{"compound": "beryllium cadmium zinc sulfide BeCdZn2S4", "space_group": "#160", "system": "(0001) biaxial strain, ε = +1.5%", "method": "PBEsol", "low-frequency dielectric constant": 9}
{"compound": "Sn4Ge2Si3C3", "space_group": "Cm", "method": "PBEsol+D3", "N(E) within ~0.4 eV of E_F [states/eV per atom]": 0.190}